Calculated properties

Calculations on a surface O atom (bonded to Si, and to Hf of the adsorbate; 0.3 Å below the adsorbate-free surface's top heavy atom) beside the adsorbed product of the step O-H* + HfCl4 → O-HfCl3* + HCl on α-quartz SiO2(0001) with 9.7 geminal silanols per nm² (coverage 0.70 per nm²) with HSE06 ΔSCF on r²SCAN+rVV10 geometries (remark: its lab check passed, but had no case like this; the product may have lower forms) yield a core-level O 1s binding energy (from the vacuum level of the adsorbate-free surface, calibrated to one measured line) of 537.18 eV and a core-level O 1s binding-energy shift (relative to the substrate's own line) of -0.80 eV.